DFT results

## low-density a-InGaZnO4 (ρ = 5.53 g/cm³), Ga atom (bonded to 4 O at 1.83 Å), no defects, quench #8
r2SCAN results
remark: such values missed their lab check; a learned potential made the glass
C_Q(⁷¹Ga): -12.1 MHz
asymmetry ηQ of the quadrupole coupling tensor: 0.76

## amorphous phase of In-Ga-Zn-O with 4:1:1 cation stoichiometry, Ga atom (bonded to 5 O; 3.41 Å from the defect) at an O vacancy holding one H (charge -1; as H on metal; the missing O was bonded to 2 In and 2 Ga; nearest metals Ga at 1.8 Å, Ga at 2.2 Å, In at 2.3 Å, In at 2.3 Å and Ga at 3.4 Å)
r2SCAN results
remark: such values missed their lab check; a learned potential made the glass; the structure isn't a minimum in HSE06; it may ionize in a larger cell; metals trap two of the electrons, and in HSE06 such forms are almost never as stable as charge +1
C_Q(⁷¹Ga): 14.5 MHz
asymmetry ηQ of the quadrupole coupling tensor: 0.46

## a-InGaO (In:Ga = 3:1), Ga atom (bonded to 5 O; 2.79 Å from the defect) at interstitial H (charge -1; as H on metal; nearest metals In at 1.8 Å, In at 1.9 Å, Ga at 2.8 Å, Ga at 3.2 Å and In at 3.5 Å)
HSE06 on r2SCAN geometries results
remark: such values missed their lab check; a learned potential made the glass; usually not the lowest form at this charge
C_Q(⁷¹Ga): -28.8 MHz

## amorphous In-Ga-Zn oxide (In:Ga:Zn = 3:1:2), Ga atom (bonded to 5 O; 3.51 Å from the defect) at an O vacancy (charge +2; the missing O was bonded to 1 In, 1 Ga and 2 Zn; nearest metals Zn at 2.6 Å, Zn at 2.9 Å, Ga at 3.1 Å, In at 3.1 Å and In at 3.4 Å)
LAK on r2SCAN geometries results
remark: such values missed their lab check; a learned potential made the glass; includes a lasting rearrangement of the glass
C_Q(⁷¹Ga): -23.8 MHz

## amorphous phase of In-Ga-Zn-O with 5:1:3 cation stoichiometry, Ga atom (bonded to 4 O at 1.82 to 1.88 Å) (the higher in coupling of 2 such), no defects, quench #1
r2SCAN results
remark: such values missed their lab check; a learned potential made the glass
C_Q(⁷¹Ga): 13.3 MHz
asymmetry ηQ of the quadrupole coupling tensor: 0.73

## amorphous phase of In-Ga-Zn-O with 1:4:1 cation stoichiometry, Ga atom (bonded to 5 O; to 6 O without the defect; 2.27 Å from the defect) at an O vacancy (charge +2; the missing O was bonded to 1 In and 2 Ga; nearest metals Ga at 2.1 Å, Ga at 2.3 Å, Ga at 2.5 Å, In at 2.9 Å and Ga at 2.9 Å)
LAK on r2SCAN geometries results
remark: such values missed their lab check; a learned potential made the glass
C_Q(⁷¹Ga): 7.9 MHz

## amorphous phase of In-Ga-Zn-O with 1:3:2 cation stoichiometry, Ga atom (bonded to 4 O; 3.21 Å from the defect) at an O vacancy holding two H (charge +2; as one H on metal and a hydroxyl; the missing O was bonded to 2 Ga and 1 Zn; nearest metals Ga at 1.7 Å, Zn at 1.9 Å, Ga at 2.5 Å, Ga at 3.1 Å and In at 3.5 Å)
r2SCAN results
remark: such values missed their lab check; a learned potential made the glass; the sign means little, as η is near 1
C_Q(⁷¹Ga): 18.2 MHz
asymmetry ηQ of the quadrupole coupling tensor: 1

## a-GaZnO (Ga:Zn = 5:1), Ga atom (bonded to 5 O at 1.86 to 2.00 Å), no defects, quench #2
LAK on r2SCAN geometries results
remark: such values missed their lab check; a learned potential made the glass
C_Q(⁷¹Ga): 6.0 MHz

## amorphous phase of In-Ga-Zn-O with 1:1:2 cation stoichiometry, Ga atom (bonded to 4 O; 2.81 Å from the defect) at an O vacancy holding two H (charge +2; as one H on metal and a hydroxyl; the missing O was bonded to 1 In and 3 Zn; nearest metals Zn at 2.0 Å, Zn at 2.0 Å, In at 2.1 Å, Zn at 2.4 Å and Zn at 3.6 Å)
r2SCAN results
remark: such values missed their lab check; a learned potential made the glass
C_Q(⁷¹Ga): -28.0 MHz
asymmetry ηQ of the quadrupole coupling tensor: 0.64

## a-GaZnO (Ga:Zn = 1:1), Ga atom (bonded to 4 O; 3.15 Å from the defect) at interstitial H (charge +1; as a hydroxyl; nearest metals Ga at 2.4 Å, Ga at 2.4 Å, Ga at 2.9 Å, Ga at 3.1 Å and Ga at 3.7 Å)
HSE06 on r2SCAN geometries results
remark: such values missed their lab check; a learned potential made the glass
C_Q(⁷¹Ga): -14.1 MHz

## amorphous phase of In-Ga-Zn-O with 1:2:1 cation stoichiometry, Ga atom (bonded to 4 O; 2.74 Å from the defect) at an O vacancy (charge +2; the missing O was bonded to 1 In, 1 Ga and 1 Zn; nearest metals Zn at 2.1 Å, Ga at 2.7 Å, In at 2.9 Å, Zn at 3.4 Å and Ga at 3.5 Å)
HSE06 on r2SCAN geometries results
remark: such values missed their lab check; a learned potential made the glass; includes a lasting rearrangement of the glass
C_Q(⁷¹Ga): 27.7 MHz

## Ga2O3 with an amorphous structure, Ga atom (bonded to 4 O; 2.68 Å from the defect) at an O vacancy holding two H (charge 0; as two H on metals; the missing O was bonded to 3 Ga; nearest metals Ga at 1.6 Å, Ga at 1.8 Å, Ga at 2.7 Å, Ga at 2.8 Å and Ga at 3.4 Å)
r2SCAN results
remark: such values missed their lab check; a learned potential made the glass; the sign means little, as η is near 1
C_Q(⁷¹Ga): 5.6 MHz
asymmetry ηQ of the quadrupole coupling tensor: 0.93

## a-GaZnO (Ga:Zn = 1:2), Ga atom (bonded to 4 O; 3.51 Å from the defect) at interstitial H (charge -1; as H on metal; nearest metals Zn at 1.6 Å, Zn at 1.7 Å, Zn at 2.9 Å, Ga at 3.0 Å and Zn at 3.2 Å)
HSE06 on r2SCAN geometries results
remark: such values missed their lab check; a learned potential made the glass; usually not the lowest form at this charge
C_Q(⁷¹Ga): 17.5 MHz

## a-InGaO (In:Ga = 1:1), Ga atom (bonded to 4 O; 2.87 Å from the defect) at interstitial H (charge +1; as a hydroxyl; nearest metals Ga at 2.4 Å, In at 2.6 Å, Ga at 2.9 Å, In at 3.0 Å and In at 3.2 Å)
LAK on r2SCAN geometries results
remark: such values missed their lab check; a learned potential made the glass
C_Q(⁷¹Ga): 11.8 MHz

## a-GaZnO (Ga:Zn = 2:1), Ga atom (bonded to 6 O; to 5 O without the defect; 3.82 Å from the defect) at an O vacancy holding one H (charge -1; as H on metal; the missing O was bonded to 2 Ga and 1 Zn; nearest metals Ga at 1.4 Å, Zn at 1.5 Å, Ga at 2.1 Å, Zn at 3.1 Å and Ga at 3.3 Å)
r2SCAN results
remark: such values missed their lab check; a learned potential made the glass; metals trap two of the electrons, and in HSE06 such forms are almost never as stable as charge +1
C_Q(⁷¹Ga): 12.8 MHz
asymmetry ηQ of the quadrupole coupling tensor: 0.53

## a-InGaO (In:Ga = 1:2), Ga atom (bonded to 4 O; 3.20 Å from the defect) at interstitial H (charge -1; as H on metal; nearest metals Ga at 1.5 Å, In at 3.0 Å, In at 3.0 Å, Ga at 3.1 Å and Ga at 3.2 Å)
HSE06 on r2SCAN geometries results
remark: such values missed their lab check; a learned potential made the glass; usually not the lowest form at this charge
C_Q(⁷¹Ga): 15.5 MHz

## amorphous phase of In-Ga-Zn-O with 2:1:1 cation stoichiometry, Ga atom (bonded to 4 O; 3.89 Å from the defect) at an O vacancy holding one H (charge +1; as H on metal; the missing O was bonded to 4 In; nearest metals In at 2.0 Å, In at 2.3 Å, In at 2.5 Å, In at 2.7 Å and In at 3.6 Å)
HSE06 on r2SCAN geometries results
remark: such values missed their lab check; a learned potential made the glass
C_Q(⁷¹Ga): 21.7 MHz